DFT results

At the PBEsol+DMFT level, tetragonal YFePdSi₂ (#119) shows a largest long-lived d-shell local moment in the paramagnetic state of 0.587 μB, a maximum equal-time d-shell moment of 1.803 μB and a quasiparticle mass enhancement of 1.443.
According to PBEsol+DMFT, a (1 0 0)-oriented surface of tetragonal CaRhCoP₂ (#119) (thickness t = 5.8 Å) has a largest long-lived d-shell local moment in the paramagnetic state of 0.150 μB, a maximum equal-time d-shell moment of 1.372 μB and a quasiparticle mass enhancement of 1.172.
According to PBEsol+DMFT, cubic PtCo₃Al₄ (#229) has a largest long-lived d-shell local moment in the paramagnetic state of 0.364 μB, a maximum equal-time d-shell moment of 1.361 μB and a quasiparticle mass enhancement of 1.687.
At the PBEsol+DMFT level, the Cu_Mn defect in monoclinic Na₂MnGeO₄ (#7) (sublattice concentration 1/4) shows a largest long-lived d-shell local moment in the paramagnetic state of 4.821 μB and a maximum equal-time d-shell moment of 4.839 μB.
According to PBEsol+DMFT, orthorhombic CrAl₂ (#63) has a largest long-lived d-shell local moment in the paramagnetic state of 1.793 μB and a maximum equal-time d-shell moment of 2.599 μB.
According to PBEsol+DMFT, orthorhombic CrAu₅ (#65) has a largest long-lived d-shell local moment in the paramagnetic state of 4.420 μB and a maximum equal-time d-shell moment of 4.490 μB.
According to PBEsol+DMFT, the Ga_Cr defect in Cu3Au-type CrPt₃ (sublattice concentration 1/8) has a largest long-lived d-shell local moment in the paramagnetic state of 3.564 μB and a maximum equal-time d-shell moment of 3.797 μB.
At the PBEsol+DMFT level, the neutral V_B defect in cubic Mn₂Rh₆B (#225) (supercell of 36 atoms) shows a largest long-lived d-shell local moment in the paramagnetic state of 3.907 μB and a maximum equal-time d-shell moment of 4.027 μB.
According to PBEsol+DMFT, a (1 0 0)-oriented surface of tetragonal FeRh₂Co (#119) (thickness t = 3.6 Å) has a largest long-lived d-shell local moment in the paramagnetic state of 2.838 μB and a maximum equal-time d-shell moment of 2.984 μB.
At the PBEsol+DMFT level, the S_Se defect in tetragonal Sr₂Mn₂OSe₂F₂ (#139) (sublattice concentration 1/8) shows a largest long-lived d-shell local moment in the paramagnetic state of 4.789 μB and a maximum equal-time d-shell moment of 4.811 μB.
According to PBEsol+DMFT, the (100) surface of VSiSb (P4/nmm) (3.5 Å film) has a largest long-lived d-shell local moment in the paramagnetic state of 1.991 μB and a maximum equal-time d-shell moment of 2.624 μB.
At the PBEsol+DMFT level, Si substituting for Ga in Mn2CoGa (F-43m) (1 in 8) shows a largest long-lived d-shell local moment in the paramagnetic state of 3.328 μB and a maximum equal-time d-shell moment of 3.539 μB.